Simulation summary

compound	symmetry	system	method	remark	result
amorphous InGaZnO_x (In/Ga/Zn molar ratio 4/2/3)	-	O atom (bonded to 1 In and 2 Zn; 2.61 Å from the defect) at interstitial H (charge -1; as H on metal; nearest metals Zn at 1.7 Å, In at 2.0 Å, Zn at 2.4 Å, Ga at 3.2 Å and In at 3.2 Å)	HSE06 on r²SCAN geometries	such values missed their lab check; a learned potential made the glass; usually not the lowest form at this charge	C_Q (e²qQ/h) of ¹⁷O 4.22 MHz
magnesium substituted for lithium at the 180° domain wall on the (112̄0) plane of LiNbO₃ (space group R3c)	-	on the Y wall with the defect in charge state +1 at (0.25, 0.25, 0.25) of the paraelectric parent's rhombohedral cell, one defect every 82 Å² of wall	r²SCAN+rVV10	not checked against measurements	ΔE‡ for motion of the undefected domain wall, same area of wall 0.212 eV
H-loss channel forming AsBr₂⁻ in DEA to gaseous AsHBr₂	-	-	PBE0-D3(BJ)//ωB97X-D3(BJ)	not checked against measurements; a ground state's spin is unsure	0 K thermochemical threshold energy 0.85 eV
wurtzite AlN doped with La (8.33% of all cation sites), with the dopants restricted to alternating c-planes	-	monodomain state, Al₄₄La₄N₄₈ cell at its equilibrium lattice parameters	r²SCAN+rVV10	not checked against measurements	piezoelectric stress constant e33 1.27 C/m2; piezoelectric stress constant e31 -0.54 C/m2; piezoelectric stress constant e15 -0.49 C/m2; effective piezoelectric stress coefficient e31,f of a clamped film -0.90 C/m2
gaseous SiI	-	name: iodosilylidyne radical	ωB97M-V//ωB97X-D3(BJ)	-	ΔE_relax (cation, neutral geometry → cation geometry) -0.09 eV; energy change on structural relaxation of the anion after vertical electron attachment -0.20 eV
silanol-terminated SiO₂ (α-cristobalite, (101) face) with 4.9 single ≡Si–OH sites per nm²	-	Sn atom (bonded to 4 O, and to 2 O of the surface) of intact adsorbed Sn(OMe)4, at a coverage of 0.61/nm²	HSE06 ΔSCF on r²SCAN+rVV10 geometries	its lab check passed, but had no case like this; its calibration, in a metal, may not carry over	Sn 3d5/2 core ionization energy (relative to the vacuum level of the surface with no adsorbate, calibrated using one experimental peak) 492.80 eV
monoclinic HfO2	P21/c	Ba on Hf's site, net spin 0 μB at charge 0 and 1 μB at charge -1	HSE06 + one-dimensional multiphonon theory	one charge is never the lowest (negative U); the host also self-traps holes; other routes probably dominate; such values missed their lab check badly, and real capture can be far faster	direct non-radiative multiphonon capture cross-section for holes at 300 K, defect initially in charge state -1 6.9e-16 cm²; direct non-radiative multiphonon capture cross-section for holes at 150 K, defect initially in charge state -1 2.4e-16 cm²; direct non-radiative multiphonon capture cross-section for holes at 450 K, defect initially in charge state -1 1.1e-15 cm²; C_p (300 K, direct multiphonon capture, defect charge q = -1 before capture) 4.6e-09 cm³/s; apparent activation energy E_σ for hole capture at charge -1, from the cross-section near 300 K 0.04 eV
e + Ca(OH) → Ca+ + OH- + e (ion-pair production, gas phase)	-	-	r²SCAN-D4//ωB97X-D3(BJ)	not checked against measurements	0 K thermochemical threshold energy 8.59 eV
polar orthorhombic (Pca21) HfO2 with Er on 18.8% of the cation sites and compensating vacancies on 4.69% of the O sites	-	stress-free, one quasi-random Hf26Er6O61 cell	DFT-r2SCAN	not checked against measurements; the polar phase is strongly distorted	one third of the trace of the optical dielectric tensor 4.53
surface-hydroxylated (0001) α-Al₂O₃ (areal density of bridging OH = 15.3 nm⁻²)	-	Ga atom (bonded to Cl, and to O of the surface) of intact adsorbed GaCl, at a coverage of 0.73/nm²	r²SCAN ΔSCF on r²SCAN+rVV10 geometries	its lab check passed, but had no case like this; partly dissociated, with a bond stretched by over 18%; its calibration, in a metal, may not carry over	Ga 2p3/2 core ionization energy (relative to the vacuum level of the surface with no adsorbate, calibrated using one experimental peak) 1121.66 eV
reaction Rh(cod)* → Rh(cyclo[CH2CH2CHCHCH2CHCHCH])* + H* on Rh(111) precovered with 4.0 N per nm²	-	1.01 nm² cell, cod: 1,5-cyclooctadiene	rev-vdW-DF2	this method puts whole depositions too far uphill	reaction energy relative to isolated adsorbed species, without coadsorbate interactions 0.54 eV
clean (001) surface of C54-type TiSi₂	-	reaction Ru(EtCp)(NC4H4) → C11H12NRu* + H* (by C-H scission; Ru(EtCp)(NC4H4) = (ethylcyclopentadienyl)(pyrrolyl)ruthenium), A = 1.57 nm² per cell	RPBE//r²SCAN+rVV10	not checked against measurements; its electronic state is in doubt; other bonds change too; the slab has a lower form	reaction energy with the products still adsorbed, referenced to the separated reactants -1.39 eV
antipolar orthorhombic (Pbca) Hf₀.₅Zr₀.₅O₂ co-doped with 6.25 cat.% Lu and 6.25 cat.% Ta	-	0 GPa, Hf₁₄Zr₁₄Lu₂Ta₂O₆₄ quasirandom supercell, single configuration	r²SCAN+rVV10	-	Q_Bader(Lu), mean 2.22 e; Q_Bader(Hf), mean 2.73 e; Q_Bader(Zr), mean 2.69 e; Q_Bader(Ta), mean 3.04 e; Q_Bader(O), mean -1.35 e
bulk crystalline InF₃	R-3c	etch reaction InF3(s) + HNMe2(g) → InF2(NMe2)(g) + HF(g)	HSE06-D3(BJ)//r²SCAN+rVV10	only r2SCAN+rVV10 has a lab check's verdict	overall reaction energy per atom removed 3.65 eV
the gas-phase silylation WOCl4 + SiH4 → WO(SiH3)Cl3 + HCl	-	-	transition-state theory with Eckart tunneling on CCSD(T)//ωB97X-D3(BJ) (ωB97X-V for some structures)	not checked against measurements; its basis overbinds saddles with such heavy atoms, so the barrier is probably too low	log10 rate constant (cm3 molecule-1 s-1, 100 °C, high-P limit) -31.3; log10 rate constant (cm3 molecule-1 s-1, 200 °C, high-P limit) -27.4; log10 rate constant (cm3 molecule-1 s-1, 300 °C, high-P limit) -24.8; log10 rate constant (cm3 molecule-1 s-1, 400 °C, high-P limit) -22.9
c-boron nitride	-	As dopant on a N site (As_N), uncharged defects at 1E20/cm3, 300 K, relaxation-time approx.	r²SCAN + T-matrix and Boltzmann transport	this method missed its lab check	50% accumulation frequency of the lattice thermal conductivity 9.8 THz; MFP below which phonons contribute 50% of the lattice thermal conductivity 120 nm
copper	Fm3̄m	P substituting for Cu at the unstable stacking fault for 1/6[112̄] slip on (111)	RPBE on r²SCAN geometries	not checked against measurements	segregation energy at the site closest to the fault plane (negative = bound) -0.117 eV
an adlayer of CH3 on Sc/Si-terminated ScSi(010) (axes c < a < b)	-	1.16 nm² cell	rev-vdW-DF2	-	eΦ at an adsorbate coverage of 0.9 per nm² 3.07 eV; average net Bader charge on each adsorbate at 0.9 nm^-2 -0.67 e; eΦ at an adsorbate coverage of 3.4 per nm² 3.40 eV; average net Bader charge on each adsorbate at 3.4 nm^-2 -0.64 e; eΦ at an adsorbate coverage of 5.2 per nm² 3.87 eV; average net Bader charge on each adsorbate at 5.2 nm^-2 -0.62 e
dissociation step *CH₂CHC → *CH₂ + *CHC on the (100) facet of CoSi terminated by both Co and Si	-	-	r²SCAN+rVV10//rev-vdW-DF2	the same calculation in rev-vdW-DF2 missed its lab check; the slab's lower magnetic state isn't used	activation barrier relative to the adsorbed reactant 1.48 eV
Si(111) covered by 1 ML H (one per top Si atom)	-	etch step (*Si)GeCl3 + Cl(g) → *Si• + GeCl4(g) (Cl• breaking the last Ge-Si back bond, from the Ge side), surface area of 1.15 nm² per cell	rev-vdW-DF2//r²SCAN+rVV10	r2SCAN+rVV10 missed its lab check on barriers; semilocal DFT tends to lower or remove radicals' barriers; the saddle covers only a later part of the step; without the halogen atom's spin-orbit coupling	transition-state energy vs. reactants at infinite separation -0.82 eV
gas-phase reaction GeMe3(NiPr2) → GeHMe3 + iPrN=CMe2	-	-	transition-state theory on ωB97M(2)//PBE0-D3(BJ)	not checked against measurements	log10 of the first-order rate coefficient at the high-pressure limit, in s⁻¹, at 200 °C -19.9; log10 of the first-order rate coefficient at the high-pressure limit, in s⁻¹, at 300 °C -14.1; log10 of the first-order rate coefficient at the high-pressure limit, in s⁻¹, at 400 °C -10.1
amorphous InGaZnO4 of low density (5.53 g/cm³)	-	Ga atom (bonded to 4 O at 1.81 to 1.93 Å), defect-free, quenched sample 3	DFT-r2SCAN	such values missed their lab check; a learned potential made the glass	gallium-71 quadrupolar coupling C_Q -24.1 MHz; η (EFG) 0.47
initially clean TiN(100) after adsorption of 1.4 Br atoms per nm²	-	reaction HBr(g) → Br(surface) + 1/2 H2(g), surface area of 0.71 nm² per cell	RPBE//r²SCAN+rVV10	not checked against measurements	avg. reaction energy, zero to current coverage -1.45 eV
ferroelectric lithium tantalate	-	interstitial W atom (Wᵢ), μ_i = μ_i(pure element) for every species	rev-vdW-DF2 with HSE06 band edges	a lower state may be missing; an unsure finite-size correction; the guest may have taken a host atom's site; not checked against measurements	formation energy for E_F in the middle of the band gap -1.52 eV; lowest-formation-energy charge state at midgap 6 e